First-principles data

| Crystal | Space group | System | Functional | Remark | Result |
|---|---|---|---|---|---|
| YGe | Pnma, No. 62 | Al-for-Ge substitution, on 1 of 16 sublattice sites | r2SCAN meta-GGA | - | substitution energy 0.72 eV |
| TiCoAl | I4mm, No. 107 | - | HISS | - | density of states within about 0.4 eV of the Fermi level 0.553 states/eV per atom |
| MoPtPd | - | (110) film, thickness ≈ 11 Å, indices referred to the ordered cell, Ag substituted for the outermost Pd | HSE06 hybrid DFT | - | density of states within about 0.2 eV of the Fermi level 0.455 states/eV per atom |
| Hf2Ta3Si4 | P21/c | (010) surface, 10.2 Å film | HSE06 hybrid DFT | - | theoretical band gap 0.00 eV |
| MnCo2 | Cmcm, No. 63 | - | r2SCAN meta-GGA | - | theoretical band gap 0.00 eV |
| Sr2Rh5Zn5 | Pmmm | Na substituting for Sr (next to 12 Rh and 6 Zn), 1 in 4 | SevenNet-l3i5 (machine-learned potential) | - | substitution energy 1.61 eV |
| Hf2ZrN4 | Cmcm | neutral N vacancy (next to 3 Hf and 2 Zr), 42-atom cell | SCAN+rVV10 | doubtful | net spin moment of the cell 0.058 μB; largest spin moment on one atom 0.005 μB |
| YGa6 (101) | P4/nbm, No. 125 | 4.6 Å thick layer | HSE06 hybrid DFT | - | work function 4.44 eV |
| Mn2CuAs2O8 | P-1, No. 2 | - | DFT (PBEsol) | without LO-TO splitting | highest zone-center phonon frequency 804 cm-1 |
| TiSi3C4 (010) | Cm, No. 8 | 7.8 Å thick layer | DFT (PBEsol) | - | ionization energy 4.91 eV |
| Ir2O2F3 (001) | C2/c, No. 15 | 10.8 Å thick layer | r2SCAN meta-GGA | - | work function 6.02 eV |
| Sn2Si5C6Ge | R3m | B substituting for C (site 4 of 6), 1 in 18 | DFT-LDA | doubtful: it includes the strain energy of another functional's geometry | substitution energy -0.40 eV |